{"formula": "Ag2AsS3", "sg": "Imm2", "case": "-4.5% biaxial strain in the (100) plane", "xc": "DFT (PBEsol)", "lattice constant a [angstrom]": 4.540, "b lattice parameter [angstrom]": 10.92, "c-axis length [angstrom]": 4.902, "calculated density [g/cm3]": 5.286, "average nearest-neighbor distance ⟨d_NN⟩ [angstrom]": 2.327, "shortest As–neighbor distance in the first coordination shell [angstrom]": 2.216}
{"formula": "Cs2 O5 S1 Se1", "sg": "P1", "xc": "evGW0@r2SCAN", "calculated energy gap [eV]": 7.07}